First-principles data

r²SCAN + T-matrix run on w-AlN, point defect H_N, net charge -2, off-centre H in the optimised geometry, akin to an interstitial with an adjacent vacancy (remark: not checked against measurements; the defect's scattering is probably a little low; a charged defect's resonance can depend on the cell's size; its structure depends on the supercell's size) finished: lowest resonant phonon-scattering frequency (sharp or broad, from the scattering phase shifts) = 4.6 THz
r²SCAN + T-matrix run on bixbyite In2O3 (Ia-3), Ba on In's site, S6-symmetric In site, charge -1 (remark: not checked against measurements; the defect's scattering is probably a little low; a charged defect's resonance can depend on the cell's size) finished: lowest resonant phonon-scattering frequency (sharp or broad, from the scattering phase shifts) = 1.3 THz